Calculated properties

With DFT (PBEsol), we obtain for the (010) surface of RbO2F2 (C2/m) (8.8 Å film) (remark: doubtful: the cells may be in different spin or electronic states, so their differences needn't come from the stated change) an E_surf of -0.02 J m-2.
Calculations on the Mn₂Fe₅Al(100) surface (I4/mmm) (7.7 Å slab) with MACE-MPA-0 (machine-learned potential) yield an E_surf of 2.35 J m-2.
With DFT (r2SCAN), we obtain for the (11-20) surface of LaScNi2Si2 (P-3m1) (8.2 Å film) an E_surf of 1.63 J m-2.
Calculations on the La₃Ni₂Ge₂(100) surface (Immm) (8.5 Å slab) with DFT (r2SCAN) yield an E_surf of 1.14 J m-2.
With r2SCAN+D3(BJ), we obtain for the (101) surface of Rb4SSe (P4/mmm) (4.5 Å film) an E_surf of 0.22 J m-2.
Calculations on the NbPd₇(100) surface (I4/mmm) (9.8 Å slab) with DFT (PBEsol) yield an E_surf of 2.11 J m-2.
With PBEsol+SOC, we obtain for the NdCo₂B₂(100) surface (I4/mmm) (3.5 Å slab) an E_surf of 2.59 J m-2.
Calculations on the HfZrSbAs(112̄0) surface (P3̄m1) (7.7 Å slab) with PET-MAD-S 1.6 (machine-learned potential) yield an E_surf of 1.45 J m-2.
Calculations on the Y₃ScIn₄(110) surface (P4/mmm) (10.3 Å slab) with AM05 (remark: doubtful: it includes the strain energy of another functional's geometry) yield an E_surf of 1.07 J m-2.
With DFT (PBEsol), we obtain for the (010) surface of IrRhAl4 (C2/m) (5.4 Å film) an E_surf of 2.38 J m-2.
Calculations on the Zr₄Al(110) surface (I4/m) (19.8 Å slab) with EAM (force field) yield an E_surf of 1.63 J m-2.
Calculations on the (11-20) surface of In4N3As (P3m1) (7.3 Å film) with r2SCAN+D3(BJ)-ATM (remark: doubtful: it includes the strain energy of another functional's geometry) yield an E_surf of 0.86 J m-2.
Calculations on the (11-20) surface of BaBePH (P3m1) (17.9 Å film) with vdW-DF3-opt1 (remark: doubtful: it includes the strain energy of another functional's geometry) yield an E_surf of 0.75 J m-2.
Calculations on the Hf₄InSn(101) surface (P4/mcc) (6.5 Å slab) with SevenNet-0 (machine-learned potential) yield an E_surf of 1.23 J m-2.
Calculations on the Rh₂NiIn₃(101̄0) surface (P3̄m1) (3.9 Å slab) with WC (remark: doubtful: it includes the strain energy of another functional's geometry) yield an E_surf of 1.47 J m-2.
With r2SCAN+rVV10+SOC, we obtain for the LaRuZn(101̄0) surface (P6̄2m) (18.0 Å slab) an E_surf of 1.33 J m-2.
With PET-MAD-S 1.6+D3(BJ) (machine-learned potential), we obtain for the antifluorite Mg₂Ge(110) surface (Fm3̄m) (9.0 Å slab) an E_surf of 1.07 J m-2.
With HISS+SOC, we obtain for the CaMg₅Se₆(010) surface (C2/m) (17.6 Å slab) (remark: doubtful: it includes the strain energy of another functional's geometry) an E_surf of 0.87 J m-2.
With hybrid DFT (HSE06), we obtain for the (110) surface of Cd2OS (Cmc21) (10.5 Å film) (remark: doubtful: the cells may differ in a second way, such as a distortion that only some of them made, so their differences needn't come from the stated change) an E_surf of 0.52 J m-2.
With SevenNet-l3i5 (machine-learned potential), we obtain for the Mn₃Ga₂Al(100) surface (Cmmm) (7.6 Å slab) an E_surf of 1.23 J m-2.
Calculations on the Ta₃In(110) surface (P4/mmm) (12.1 Å slab) with BLYP (remark: doubtful: it includes the strain energy of another functional's geometry) yield an E_surf of 1.38 J m-2.
Calculations on the AuAg(001) surface (Pmma) (15.0 Å slab) with DFT (LDA) (remark: doubtful: it includes the strain energy of another functional's geometry) yield an E_surf of 1.22 J m-2.
Calculations on the Nb₄VRu(110) surface (P4/mmm) (11.2 Å slab) with BEEF-vdW (remark: doubtful: it includes the strain energy of another functional's geometry) yield an E_surf of 2.44 J m-2.
With HISS+SOC, we obtain for the (101) surface of Pd3CuGa2 (P4/mmm) (11.7 Å film) (remark: doubtful: it includes the strain energy of another functional's geometry) an E_surf of 1.53 J m-2.